Calculated properties

| Compound | Symmetry | System | Theory | Calculated band gap Eg [eV] |
|---|---|---|---|---|
| Ca5OSe4 | I-4m2, #119 | cell parameters taken from Cd5OSe4 | r²SCAN | 3.1 |